formula  functional  energy per unit interface area [J/m2]
film of Ti₃SiC₂ on InGaP₂ (110)  r2SCAN  -0.616
Al on InP(110)  r2SCAN  0.412
film of Rh on GaSb (100)  r2SCAN  -0.388
film of NiGa on InAlAs₂ (001)  r2SCAN  0.996
film of Ta on AlP (001)  r2SCAN  -0.310
Mo on GaAs(110)  r2SCAN  1.29
film of Ho on CdZnTe₂ (110)  r2SCAN  -2.23
film of Pd₂Ge on Si (100)  r2SCAN  0.564
HfC on GaSb(110)  r2SCAN  0.641
film of Er₃Si₅ on Si (100)  r2SCAN  0.942
film of Os on CdS (0001̄)  r2SCAN  1.73
film of Mo₃Si on Si (111)  r2SCAN  1.17
Ru on Ga2AsSb(001)  r2SCAN  0.902
film of Cd on GaP (100)  r2SCAN  0.765
HfB2 on GaAs(110)  r2SCAN  1.74
film of Y₃Si₅ on SiGe (100)  r2SCAN  0.659
film of ZrSi on Si (110)  r2SCAN  1.37
TiN on AlSb(001)  r2SCAN  1.56
film of Mg on GaP (100)  r2SCAN  -0.00353
film of Ba on InP (110)  r2SCAN  -2.27
film of NiSi on InAlP₂ (001)  r2SCAN  1.11
film of Re on Si (100)  r2SCAN  0.995
film of Zr on SiGe (100)  r2SCAN  -2.12
film of Cr₃Si on Ga₂AsP (110)  r2SCAN  1.99
Ta on ZnTe(110)  r2SCAN  0.991
film of CaGe on Ge (110)  r2SCAN  0.499
YSi on CdSe(0001)  r2SCAN  -1.05
Mg on BAs(001)  r2SCAN  -0.161
film of In on CdZnTe₂ (001)  r2SCAN  0.137
Ga on CdSe(0001)  r2SCAN  0.379
film of Mg on SiGe (100)  r2SCAN  0.414
film of Gd₃Si₅ on InP (110)  r2SCAN  -0.0571